TaIrRh2 (P4/mmm) (on the lattice of TaIrCo2) was studied in PBEsol, where its density of states N(E) averaged over approximately EF ± 0.2 eV equals 0.392 states/eV per atom and its average Fermi velocity equals 6.471 10⁵ m/s.